Simulation summary

RbTcH2Cl8 (#2) | DFT-HSE06 | calculated smallest valence-to-conduction band separation at the same k-point 0.77 eV
BaSrHgSn (#216) | DFT-HSE06 | calculated smallest valence-to-conduction band separation at the same k-point 0.70 eV | bandgap calculated with spin–orbit coupling (SOC) 0.22 eV | calculated direct band gap with SOC 0.27 eV
Dy5(BO3)2F9 (#15) | DFT-HSE06 (remark: 4f levels left out) | calculated smallest valence-to-conduction band separation at the same k-point 7.98 eV
Fr2CeAgCl6 (#225) | DFT-HSE06 | calculated smallest valence-to-conduction band separation at the same k-point 4.71 eV
FeF3 (#148) | DFT-HSE06 | calculated smallest valence-to-conduction band separation at the same k-point 5.18 eV
Sr8Sb4OF2 (#139) | DFT-HSE06 | calculated smallest valence-to-conduction band separation at the same k-point 1.54 eV | bandgap calculated with spin–orbit coupling (SOC) 1.35 eV | calculated direct band gap with SOC 1.35 eV
C18H13Cl2NO3 (#2) | DFT-HSE06 | calculated smallest valence-to-conduction band separation at the same k-point 3.65 eV | bandgap calculated with spin–orbit coupling (SOC) 3.61 eV
CsYP2O7 (P21/c) | DFT-HSE06 | calculated smallest valence-to-conduction band separation at the same k-point 6.97 eV | bandgap calculated with spin–orbit coupling (SOC) 6.94 eV
Bi2Ge2Se5 (P-3m1) | GW (G0W0@r2SCAN) | calculated smallest valence-to-conduction band separation at the same k-point 0.83 eV | Z(VBM) 0.76 | quasiparticle weight at the conduction band minimum 0.78 | bandgap calculated with spin–orbit coupling (SOC) 0.45 eV | calculated direct band gap with SOC 0.45 eV
K3TlFe2Cl9 (#8) | DFT-HSE06 | calculated smallest valence-to-conduction band separation at the same k-point 1.95 eV | bandgap calculated with spin–orbit coupling (SOC) 1.54 eV
beta-K2SO4-type Cs2SeO4 | DFT-HSE06 | calculated smallest valence-to-conduction band separation at the same k-point 6.08 eV | bandgap calculated with spin–orbit coupling (SOC) 6.08 eV
schuetteite (Hg3O2(SO4)) (#144) | DFT-HSE06 | calculated smallest valence-to-conduction band separation at the same k-point 2.38 eV | bandgap calculated with spin–orbit coupling (SOC) 2.07 eV | calculated direct band gap with SOC 2.34 eV
NaCaPaO4 (Imma) | DFT-r2SCAN | calculated smallest valence-to-conduction band separation at the same k-point 3.77 eV | bandgap calculated with spin–orbit coupling (SOC) 3.48 eV
RhUS3 (#62) | DFT-HSE06 | calculated smallest valence-to-conduction band separation at the same k-point 0.32 eV
KNa4FeO4 (#61) | r2SCAN+U | calculated smallest valence-to-conduction band separation at the same k-point 2.69 eV
RbSbF6 (#148) | DFT-HSE06 | calculated smallest valence-to-conduction band separation at the same k-point 7.77 eV | bandgap calculated with spin–orbit coupling (SOC) 7.75 eV | calculated direct band gap with SOC 7.77 eV